[r2SCAN+rVV10] (101) surface of α-cristobalite SiO2 bearing 2.4 trimethylsiloxy and 2.4 OH groups per square nanometer, C atom (in a molecule with no bond to the surface; bonded to 3 H and C; one of 4 alike) of intact adsorbed Si(OEt)4, θ = 0.61 nm⁻² (remark: one of several forms of this termination): bond length C-H = 1.09 Å, bond length C-C = 1.51 Å, height above the adsorbate-free surface's top heavy atom = -0.1 Å